Computed values

WC gives tetragonal Ti-Ir-Cu compound Ti2IrCu (P4/mmm) a density of states within about 0.2 eV of the Fermi level of 0.896 states/eV per atom and a mean Fermi velocity of 2.137 10⁵ m/s.
PBEsol gives wurtzite-stannite silver zinc tin sulfide an energy of formation of -0.40 eV per atom.